Simulation summary

HISS predicts that the Sr<sub>3</sub>RhN<sub>3</sub>(0001) surface (P6<sub>3</sub>/m) (13.1-Å-thick slab) (remark: doubtful: it includes the strain energy of another functional's geometry) has a surface energy of 0.8 J/m2.
r²SCAN predicts that the Au<sub>3</sub>Cu(0001) surface (P6<sub>3</sub>/mmc) (11.7-Å-thick slab) has a surface energy of 0.9 J/m2.
GGA-PBEsol gives the (11-20) surface of Pb4SSe2Te (R3m) (10.8 Å film) a surface energy of 0.4 J/m2.
r²SCAN+SOC predicts that the (100) surface of PdAuAgIn (I-4m2) (4.2 Å film) (remark: doubtful: it includes the strain energy of another functional's geometry) has a surface energy of 1.0 J/m2.
EAM (force field) gives the (110) surface of Pt3PdNi4 (P4mm) (5.7 Å film) a surface energy of 2.2 J/m2.
HSE predicts that the In<sub>2</sub>Al<sub>3</sub>Sb<sub>5</sub>(010) surface (Imm2) (11.1-Å-thick slab) has a surface energy of 0.5 J/m2.
GGA-PBEsol gives the V<sub>2</sub>S<sub>3</sub>(11-20) surface (R-3c) (11.2-Å-thick slab) (remark: doubtful) a surface energy of 1.1 J/m2.
r²SCAN predicts that the ZrCoSi(100) surface (P4/nmm) (16.7-Å-thick slab) has a surface energy of 2.4 J/m2.
GGA-PBEsol predicts that the (100) surface of Cu2GeSe3 (Cmc21) (5.8 Å film) has a surface energy of 0.3 J/m2.
HSE gives the (110) surface of RbAlS2 (Ama2) (10.5 Å film) a surface energy of 0.5 J/m2.
EAM (force field) predicts that the AuAl<sub>8</sub>(100) surface (I4/mmm) (8.5-Å-thick slab) has a surface energy of 1.0 J/m2.
HSEsol predicts that the (010) surface of Y3GaSe2 (Immm) (11.5 Å film) (remark: doubtful: it includes the strain energy of another functional's geometry) has a surface energy of 0.8 J/m2.
SevenNet-0 (machine-learned potential) predicts that the Sc<sub>3</sub>Ru<sub>2</sub>Co(010) surface (Cmmm) (19.9-Å-thick slab) has a surface energy of 1.6 J/m2.
PET-MAD-S 1.6 (machine-learned potential) gives the AuAl(001) surface (P4/nmm) (21.0-Å-thick slab) a surface energy of 0.7 J/m2.
HISS predicts that the VMo<sub>4</sub>Ir<sub>5</sub>(101) surface (P4/mmm) (10.8-Å-thick slab) (remark: doubtful: it includes the strain energy of another functional's geometry) has a surface energy of 3.5 J/m2.
r²SCAN+rVV10 predicts that the Pb<sub>2</sub>SeO<sub>4</sub>F<sub>2</sub>(001) surface (C2/c) (8.3-Å-thick slab) has a surface energy of 0.5 J/m2.
GGA-PBEsol gives the YInSe<sub>3</sub>(010) surface (P2<sub>1</sub>/m) (14.5-Å-thick slab) (remark: doubtful: the cells may differ in a second way, such as a distortion that only some of them made, so their differences needn't come from the stated change) a surface energy of 0.5 J/m2.
GGA-PBEsol gives the Nb<sub>2</sub>Ir<sub>2</sub>In(100) surface (P4/mbm) (11.5-Å-thick slab) a surface energy of 2.5 J/m2.
HSE gives the SrLa<sub>4</sub>Se<sub>5</sub>(100) surface (I4/mmm) (8.5-Å-thick slab) (remark: doubtful: it includes the strain energy of another functional's geometry) a surface energy of 0.9 J/m2.
EAM (force field) gives the (100) surface of PtNi3 (I4/mmm) (7.2 Å film) a surface energy of 2.3 J/m2.
r²SCAN predicts that the Hf<sub>3</sub>O(11-20) surface (P6<sub>3</sub>22) (11.0-Å-thick slab) has a surface energy of 2.6 J/m2.
r²SCAN gives the WPt<sub>5</sub>Zn<sub>4</sub>(101) surface (P4/mmm) (5.5-Å-thick slab) a surface energy of 1.7 J/m2.
GGA-PBEsol predicts that the Mg<sub>5</sub>Rh<sub>6</sub>Cu(001) surface (Immm) (19.4-Å-thick slab) has a surface energy of 1.7 J/m2.
GGA-PBEsol gives the ScInS<sub>2</sub>(11-20) surface (R-3m) (7.4-Å-thick slab) a surface energy of 0.7 J/m2.
DFT-LDA predicts that the BeGeSb<sub>2</sub>(110) surface (I-42d) (10.3-Å-thick slab) (remark: doubtful: it includes the strain energy of another functional's geometry) has a surface energy of 0.9 J/m2.
BEEF-vdW predicts that the (110) surface of Sr3Cu2Sn4 (C2/m) (8.5 Å film) (remark: doubtful: it includes the strain energy of another functional's geometry) has a surface energy of 0.7 J/m2.
r²SCAN predicts that the (110) surface of CuIrS2 (P21/m) (12.2 Å film) (remark: doubtful: it includes the strain energy of another functional's geometry) has a surface energy of 1.0 J/m2.
r²SCAN predicts that the InNiF<sub>6</sub>(10-10) surface (R-3) (4.4-Å-thick slab) has a surface energy of 0.4 J/m2.
r²SCAN+SOC predicts that the (110) surface of FrPbSb (C2/m) (8.6 Å film) (remark: doubtful: it includes the strain energy of another functional's geometry) has a surface energy of 0.2 J/m2.
GGA-PBEsol predicts that the (11-20) surface of Cr2GaN (R3m) (8.5 Å film) (remark: doubtful) has a surface energy of 1.9 J/m2.
PET-OMAD-S (machine-learned potential) predicts that the (0001) surface of Au2In3 (P63/mmc) (19.9 Å film) has a surface energy of 0.6 J/m2.
HSE gives the Mg<sub>4</sub>ZnSn<sub>3</sub>(110) surface (P4/mmm) (9.1-Å-thick slab) (remark: doubtful: it includes the strain energy of another functional's geometry) a surface energy of 0.5 J/m2.